DFT results

gaseous Cu(dmamp)2, dmamp: 1-dimethylamino-2-methyl-2-propoxo by ωB97M-V//PBE0-D3(BJ) => spin multiplicity of the lowest-energy spin state 2
gaseous Ni(allyl)2⁺, cation of: bis(allyl)nickel by ωB97M-V//ωB97X-D3(BJ) => ground-state 2S + 1 value 2
gaseous Mo(HCOO)(OH)F2 by ωB97M-V//ωB97X-D3(BJ) => 2S + 1 of the lowest-energy spin state 3
gaseous NiPr, name: isopropylnitrene by ωB97M-V//ωB97X-D3(BJ) => ground-state 2S + 1 value 3
gaseous MnF⁻, anion of: manganese monofluoride by ωB97M-V//ωB97X-D3(BJ) => ground-state 2S + 1 value 6
gaseous FeCp(OH)⁻, anion of: (cyclopentadienyl)(hydroxo)iron by ωB97M-V//ωB97X-D3(BJ) => ground-state 2S + 1 value 4
gaseous CoCp(CO)(thf), thf: tetrahydrofuran by ωB97M-V//PBE0-D3(BJ) (remark: a ground state's spin is unsure) => spin multiplicity of the lowest-energy spin state 3
gaseous NiCp, name: (cyclopentadienyl)nickel by ωB97M-V//ωB97X-D3(BJ) => ground-state 2S + 1 value 2
gaseous P(vinyl), name: vinylphosphorus by ωB97M-V//ωB97X-D3(BJ) => ground-state 2S + 1 value 1
gaseous HfCl2Br⁻, anion of: bromodichlorohafnium by ωB97M-V//ωB97X-D3(BJ) => ground-state 2S + 1 value 1
gaseous AsOF2⁺, cation of: difluorooxoarsenic by ωB97M-V//ωB97X-D3(BJ) => ground-state 2S + 1 value 1
gaseous Ni(NH2NH)Cp by ωB97M-V//ωB97X-D3(BJ) => 2S + 1 of the lowest-energy spin state 1
gaseous W(CO)3(PH3)⁺, cation of: tricarbonyl(phosphine)tungsten by ωB97M-V//ωB97X-D3(BJ) => ground-state 2S + 1 value 2
gaseous MgI⁻, anion of: magnesium monoiodide by ωB97M-V//ωB97X-D3(BJ) => ground-state 2S + 1 value 1
gaseous OsOF⁻, anion of: fluorooxoosmium by ωB97M-V//ωB97X-D3(BJ) => ground-state 2S + 1 value 1
gaseous IrO4⁻, anion of: iridium tetroxide by ωB97M-V//ωB97X-D3(BJ) => ground-state 2S + 1 value 3